Computed values

[r2SCAN+rVV10] O-covered TiN(111) (1 ML O in the sites the next N layer would occupy), 1/3 of the O carrying H, bis(acetylacetonato)dioxomolybdenum adsorbed, slab cell with a surface area of 1.62 nm² (remark: includes a rearrangement of the surface): shortest distance from the molecule's O to the surface's Ti = 1.75 Å, shortest distance from the molecule's O to the surface's H = 1.67 Å, elongation of the molecule's most stretched Mo-O bond on adsorption = 15 %, net Bader charge of the adsorbed molecule = -0.57 e